DFT results

We ran PBE on tetragonal Ba₂BC₂ (#139) and found that its density is 4.82 g/cm³, its energy above competing phases is 330 meV/atom, its cohesive energy is 4.97 eV/atom and its states at Fermi level is 0.64 per eV per atom. We ran r2SCAN+rVV10 on trigonal BaPb₂Cl₆ (#143) and found that its volume is 26.4 Å³/atom. When AgCNO (Cmcm) is calculated with r2SCAN+D4, the volume is 14.8 Å³/atom. We ran PBE on Mo4BeB3 (I4/mcm) and found that its volume is 10.9 Å³/atom.